Simulation summary

## the reaction CHNCH* → HCN* + CH* on Si-terminated CoSi2(111)
r²SCAN+rVV10//rev-vdW-DF2 results
remark: not checked against measurements
reaction energy with each species adsorbed separately: 0.17 eV

## gas-phase ion-pair formation e⁻ + SnH3Et → SnH2Et⁺ + H⁻ + e⁻
B2GP-PLYP-D3(BJ)//ωB97X-D3(BJ) results
remark: not checked against measurements
thermodynamic threshold energy at 0 K: 9.58 eV

## 3R-MoS₂, B_Mo defect
DD-RSH-CAM results
nearest-neighbour B–S distance, charge state 0: 1.90 Å
boron displacement from the lattice site in the 0 charge state: 0.97 Å
nearest-neighbour B–S distance, charge state -1: 1.90 Å
boron displacement from the lattice site in the -1 charge state: 0.93 Å

## free-standing ZrO₂ slab (parent phase: monoclinic P21/c, orientation: (-101), cation layers: 8), with 1 H2O taken up on each face per 35 Å² cell
r²SCAN+rVV10 results
remark: this method missed its lab check
γ_surf (mean of both faces, relative to the crystal and free H2O at 0 K): 0.9 J m⁻²
energy of adsorption on the initially bare film, per H₂O (negative when energetically favoured): -1.734 eV

## Cu (111), bare, reaction HfCl4 → HfCl3* + Cl* at a full inhibitor layer of 3-hexyne (bound by hexyne → C6H9* + ½ H2; 2.7 per nm²), 1.48 nm² cell, gas at 10 Pa
transition-state theory on rev-vdW-DF2//r²SCAN+rVV10 results
remark: not checked against measurements; the inhibitors move aside, over an unknown barrier; the product can fall back, so it assumes a further step that takes 1 s; with estimated vibrations
log10 of the net turnover frequency in s⁻¹ at 150 °C, neglecting competing reactions: -8.9
log10 of the net turnover frequency in s⁻¹ at 250 °C, neglecting competing reactions: -9.6
log10 of the net turnover frequency in s⁻¹ at 350 °C, neglecting competing reactions: -9.9

## unsupported 5-cation-layer (111) slab cleaved from ferroelectric o-Hf₀.₅Zr₀.₅O₂ (Pca21), polar axis c, Hf and Zr in alternate planes, with 4 × (O replaced by NH) on each face per 45 Å² cell
r²SCAN+rVV10 results
remark: not checked against measurements; sensitive to the arrangement of H; the k-mesh can miss a band edge
ionization potential of the positively poled surface: 3.58 eV
ionization potential of the negatively polarized surface: 5.30 eV
electron affinity (positive polarization face): 1.02 eV
electron affinity (EA) on the face with negative polarisation charge: 2.74 eV
calculated bandgap energy (counting any surface states): 2.6 eV

## NiAl in Pm-3m, Ti migration by the vacancy mechanism, on Al's site, paired with a vacancy of Al
r2SCAN results
net Bader charge of the Ti atom in the transition state: 1.41 e
magnetic moment of Ti at the transition state: 0.0 Bohr magnetons
defect relaxation volume in the saddle-point configuration: 3.0 Å3
closest Ti-Ni contact in the saddle-point configuration: 2.45 Å
closest Ti-Al contact in the saddle-point configuration: 2.82 Å

## a free-standing (101) film of 6 cation layers cut from tetragonal (P42/nmc) HfO2, indexed on a 3.6 × 3.6 × 5.2 Å cell, bare, doped with 1 Al for Hf and 1 F for O per 45 Å² cell, dopants in the outermost cation layer
LDA on r²SCAN+rVV10 geometries results
remark: not checked against measurements; the doped film is only metastable
solution energy (taking up corundum and HF and giving off monoclinic HfO2 and H2O): -0.829 eV per Al
E_vac offset change vs. undoped film (dopant-side face − far face): 0.09 eV

## 180° ferroelectric domain wall lying in the (11-20) plane of wurtzite SiC, the armchair inversion boundary, at -2% biaxial strain across the polar axis
HSE06 on r²SCAN+rVV10 geometries results
remark: not checked against measurements; small changes of the gap are unreliable
calculated bandgap energy (of a single domain, on the supercell's k-mesh): 2.9 eV
calculated bandgap energy (with the walls, on the supercell's k-mesh): 3.1 eV
valence band edge relative to the single-domain value: -0.04 eV
conduction band minimum relative to that of a single domain: 0.14 eV

## InGaZnO4 in P2/m, Sn on In's site next to a vacancy of Zn, Ga and Zn ordered in rows, charge 0, spin 1/2, on the In site with 6 O at a mean 2.19 Å, about C1 symmetry, nucleus: Zn with 4 O at 1.97 to 1.99 Å, 1.99 Å from the atom with the most spin
HSE06 results
remark: this charge is never the stable one
zinc-67 nuclear quadrupole coupling constant (NQCC): 10.7 MHz
η: 0.37
net unpaired spin inside the atomic Voronoi polyhedron: 0.001 electrons
spin-up minus spin-down s occupation in the atom's PAW sphere: -0.004 electrons
p-orbital spin population in the atom's PAW sphere: -0.006 electrons
d-orbital spin population in the atom's PAW sphere: 0.010 electrons

## electron-induced cleavage of a free HfF₃(NH₂) molecule into neutral HfF₃, the NH₂⁺ fragment ion and 2 outgoing electrons
B2GP-PLYP-D3(BJ)//ωB97X-D3(BJ) results
remark: not checked against measurements
thermodynamic threshold energy at 0 K: 15.71 eV

## H_i in an a-Al₂O₃ stack with TiN(001) electrodes on both sides, 3.6 Å inside the electrode from interface 2, 8.6×10¹³ per cm²
LAK results
remark: one site in one model
Bader charge of the H atom: 0.18 e

## the gas-phase dissociation HiPr-fmd → iPr-fmd + H, parent molecule: N,N'-diisopropylformamidine
PBE0-D3(BJ)//ωB97X-D3(BJ) results
remark: not checked against measurements
D_0: 3.95 eV

## gas-phase reaction HfCp2Cl2 + Si(OH)(NH2)3 → Hf(OSi(NH2)3)Cp2Cl + HCl, second reactant: a molecular model of a silanol on nitride; surface modeled: silicon nitride
PW6B95-D3(BJ)//ωB97X-D3(BJ) results
remark: not checked against measurements
enthalpy change of the reaction at 298 K: 8.5 kJ mol⁻¹

## monoclinic HfO₂, F_O defect, charge 0, spin 1/2, on the O site with 3 Hf at a mean 2.08 Å, about C1 symmetry, nucleus: Hf with 7 O at 2.05 to 2.24 Å, 3.38 Å from the atom with the most spin
DD-PBE0 on HSE06 geometries results
remark: hardly checked against measurements for such a metal; the orbital term is left out, and may be large; the isotropic part lacks core polarization
Hf-177 isotropic HFCC: 19.4 MHz
b(¹⁷⁷Hf) in A∥ = a + 2b: -1.00 MHz

## anti-rutile Ti₂N
optB88-vdW//rev-vdW-DF2 results
remark: not checked against measurements
harmonic formation enthalpy at 298 K relative to solid Ti and gaseous N₂ at 1 bar: -1.432 eV per atom

## CH₃OH* → CH₃* + OH* on Ir(111) precovered with 13.6 F atoms/nm², 1.03 nm² cell
optB88-vdW//rev-vdW-DF2 results
remark: the same calculation in rev-vdW-DF2 missed its lab check on clean surfaces' barriers; only an estimate, as no saddle converged
ETS − EIS, with the adsorbed reactant as initial state: 1.40 eV
activation energy of the reverse reaction from the separately adsorbed products: 0.77 eV
change in transition-state energy from the clean surface, with both energies relative to the gas: -2.05 eV

## gaseous CH3OH, 10 Pa in 100 Pa of N2
unimolecular rate theory on ωB97M-V//PBE0-D3(BJ) results
remark: this method missed its lab check on main-group rates
decadic logarithm of the maximum total rate coefficient for single-step unimolecular decomposition in s⁻¹ at 100 °C: -38.3
decadic logarithm of the maximum total rate coefficient for single-step unimolecular decomposition in s⁻¹ at 200 °C: -27.2
decadic logarithm of the maximum total rate coefficient for single-step unimolecular decomposition in s⁻¹ at 300 °C: -20.0
decadic logarithm of the maximum total rate coefficient for single-step unimolecular decomposition in s⁻¹ at 400 °C: -15.0

## decomposition of surface-bound MoO₂Cl₂ to surface-bound MoOCl₂ and O on Mo(321) with 10.8 coadsorbed H atoms per nm², 1.11 nm² cell
harmonic transition-state theory on optB88-vdW//rev-vdW-DF2 results
remark: the same calculation in rev-vdW-DF2 missed its lab check on clean surfaces' barriers; a pose with a barely broken bond is lower; an adsorbed state may be short-lived; it may split as it lands; the layer rearranges into a higher form than its reference, and a lower one may exist; may be too fast, as any rise to the separated fragments isn't counted
lg(k_fwd/s⁻¹) at 200 °C: 8.6
lg(k_fwd/s⁻¹) at 300 °C: 9.5
lg(k_fwd/s⁻¹) at 400 °C: 10.0

## BaPd₅ in P6/mmm
r2SCAN results
length of lattice vector a: 5.544 Å
c lattice constant: 4.359 Å
lab value: a = 5.54, c = 4.33 Å (CaCu5 type, X-ray powder diffraction)

## α-cristobalite SiO₂(101) surface with 4.9 single silanols/nm², etch step (*CH2)SiF2(CH3) + HF(g) + NH3(g) → *CH3 + NH3(g) + SiF3(CH3)(g) (HF breaking the last Si-C back bond, with NH3 as the proton's relay), 1.63 nm² cell
HSE06-D3(BJ)//r²SCAN+rVV10 with a CCSD(T) cluster correction results
remark: not checked against measurements; a lower adsorbed state, with the proton already passed, may exist
energy of co-adsorption of both molecules prior to reaction (exothermic negative): -1.28 eV

## AlSb in F-43m, 1/2[1-10](111) slip, in the shuffle set, with 2×10²⁰ free holes per cm³
HSE06 on r²SCAN geometries results
remark: not checked against measurements
unstable stacking energy, atoms relaxed only perpendicular to the fault plane: 1008 mJ/m²

## gas-phase reaction TaPhF4 → TaF4 + Ph
a collision-limit estimate on r²SCAN-D4//PBE0-D3(BJ) results
remark: not checked against measurements
log10 k∞ (s⁻¹), upper bound, 200 °C: -15.6
log10 k∞ (s⁻¹), upper bound, 300 °C: -9.4
log10 k∞ (s⁻¹), upper bound, 400 °C: -5.1

## monoclinic Hf₀.₅Zr₀.₅O₂, space group P21/c, doped with manganese (6.25% of cation sites) and containing 3.12% compensating oxygen vacancies, stress-free, one quasi-random Hf15Zr15Mn2O62 cell
PBEsol results
remark: not checked against measurements
tr(ε∞)/3: 5.13